Calculated properties

Within r2SCAN+U, Cu2CoScO5 (No. 64) is found to have a magnetic moment per atom of 0.00 μB/atom.
ZnGeSiO5 (No. 146) was studied in DFT-r2SCAN, where its E_f equals -2.14 eV atom⁻¹.
TaSi (No. 12) was studied in DFT-r2SCAN, where its density equals 11.18 g/cm³, its energy relative to competing phases equals 192 meV atom⁻¹, its crystal binding energy relative to isolated atoms equals 6.70 eV atom⁻¹ and its total DOS at the Fermi energy equals 0.48 per eV per atom.
Li2CaNiS3 (No. 160) was studied in DFT-HSE06, where its calculated E_gap equals 2.82 eV.
Within DFT-r2SCAN, MgSi3S2 (R-3m) is found to have a magnetic moment per atom of 0.00 μB/atom.
Ta13Ge2 (No. 58) (no spin) was studied in DFT-r2SCAN, where its E_f equals -0.14 eV atom⁻¹.
Cu4CrSe5 (No. 156) was studied in r2SCAN+rVV10, where its density equals 5.98 g/cm³, its energy relative to competing phases equals 52 meV atom⁻¹, its crystal binding energy relative to isolated atoms equals 3.70 eV atom⁻¹ and its total DOS at the Fermi energy equals 0.52 per eV per atom.
MnCrTa2N2 (P4mm) was studied in DFT-r2SCAN, where its E_f equals -0.79 eV atom⁻¹.
NaAgSiF6 (P21/c) was studied in DFT-r2SCAN, where its E_f equals -2.90 eV atom⁻¹.
V3CrGe4 (No. 146) was studied in DFT-r2SCAN, where its calculated E_gap equals 0.00 eV.
Mn2TeSe (No. 187) was studied in DFT-r2SCAN, where its magnetic moment per atom equals 0.00 μB/atom.
alpha-MnMoO4-type chromium vanadate (No. 12) was studied in r2SCAN+U, where its K0 equals 163 GPa. In the lab, CrVO4 (CrVO4-type, Cmcm) shows a bulk modulus of 63 GPa.
Within r2SCAN+rVV10, TiO(CO3) (No. 43) is found to have a magnetic moment per atom of 0.00 μB/atom.
ScFeGe (No. 189) (double counting: fixed, kelvin: 600) was studied in PBEsol+DMFT at 600 K with a fixed double counting, where its magnetic-ion share of the DMFT DOS at the gap edge where that share is smaller (0 if gapless or if a wide band sets the gap) equals 0.00 %.
Fe3Pt (Fm-3m) was studied in DFT-r2SCAN, where its energy relative to competing phases equals 26 meV atom⁻¹ and its total DOS at the Fermi energy equals 0.58 per eV per atom.
Within HSE06+D3, Ga3CrTe6 (No. 162) is found to have an E_f of -0.42 eV atom⁻¹.